Computed values

DFT-PBEsol run on MgSnN2 (magnesium tin nitride) in R3m, rhombohedral, +3% biaxial (11-20) strain at constant perpendicular cell length finished: average nearest-neighbor distance ⟨d_NN⟩ = 2.072 Å, smallest first-neighbour distance of magnesium = 2.097 Å, maximum first-shell bond length around magnesium = 2.234 Å
DFT-PBEsol run on intermetallic Ni2In3 in P-3m1, trigonal, +1.5% biaxial (11-20) strain at constant perpendicular cell length finished: average nearest-neighbor distance ⟨d_NN⟩ = 2.638 Å, smallest first-neighbour distance of indium = 2.632 Å, maximum first-shell bond length around indium = 3.179 Å
DFT-PBEsol run on sinoite (disilicon dinitride oxide), -3.6% biaxial (010) strain at constant perpendicular cell length finished: average nearest-neighbor distance ⟨d_NN⟩ = 1.655 Å, smallest first-neighbour distance of oxygen = 1.622 Å, maximum first-shell bond length around oxygen = 1.622 Å
DFT-PBE run on In3GaO6 in R3, +3% biaxial strain in the (0001) plane, other dimensions held finished: average nearest-neighbor distance ⟨d_NN⟩ = 2.125 Å, smallest first-neighbour distance of indium = 2.179 Å, maximum first-shell bond length around indium = 2.365 Å
DFT-PBE run on ScAlO3 in I4/mcm, on the lattice of YAlO3 finished: average nearest-neighbor distance ⟨d_NN⟩ = 1.975 Å, avg. NN distance at the Sc site (8 neighbors) = 2.441 Å
DFT-PBEsol run on BaSrZrSnO6 in F-43m, +3% uniaxial strain along [001], other dimensions held finished: average nearest-neighbor distance ⟨d_NN⟩ = 2.240 Å, smallest first-neighbour distance of zirconium = 2.069 Å, maximum first-shell bond length around zirconium = 2.124 Å
DFT-PBE run on Bi2P2SeTe2S3, two-dimensional (2D) nanosheet finished: average nearest-neighbor distance ⟨d_NN⟩ = 2.523 Å, z_max − z_min of the atomic positions = 8.023 Å, lattice parameter a = 3.908 Å, b lattice parameter = 7.476 Å, mean first-shell distance at the P site = 2.638 Å
DFT (LDA) run on Al6PAs3Sb2 in Pmm2, orthorhombic, +2.4% strain along [010], no Poisson relaxation finished: average nearest-neighbor distance ⟨d_NN⟩ = 2.500 Å, smallest first-neighbour distance of aluminum = 2.416 Å, maximum first-shell bond length around aluminum = 2.632 Å
DFT-PBE run on ordered Hf0.75Zr0.25Se2, two-dimensional (2D) nanosheet, uniaxially strained by +3% along a shortest lattice vector finished: average nearest-neighbor distance ⟨d_NN⟩ = 2.684 Å, z_max − z_min of the atomic positions = 3.115 Å, smallest first-neighbour distance of selenium = 2.680 Å, maximum first-shell bond length around selenium = 2.723 Å, transverse in-plane strain ε_trans = -0.605 %
PBE+D3(BJ) run on ordered W0.5Mo0.5S2 in P-6m2, hexagonal, +2.4% strain along [11-20], no Poisson relaxation finished: average nearest-neighbor distance ⟨d_NN⟩ = 2.401 Å, smallest first-neighbour distance of sulfur = 2.397 Å, maximum first-shell bond length around sulfur = 2.420 Å
DFT-PBEsol run on intermetallic AuSn2 in I4/mmm, tetragonal, -3.6% biaxial (001) strain at constant perpendicular cell length finished: average nearest-neighbor distance ⟨d_NN⟩ = 2.949 Å, smallest first-neighbour distance of gold = 2.949 Å, maximum first-shell bond length around gold = 3.146 Å
DFT-PBE run on intermetallic Al2Ag3In3 in P-6m2, hexagonal, keeping the Mg2Ag3In3 lattice finished: average nearest-neighbor distance ⟨d_NN⟩ = 2.979 Å, avg. NN distance at the Al site (12 neighbors) = 3.082 Å